First-principles data

| formula | symmetry | method | volume [Å³ per atom] |
|---|---|---|---|
| Ca16TiSi7O32 | #1 | r2SCAN | 12.4 |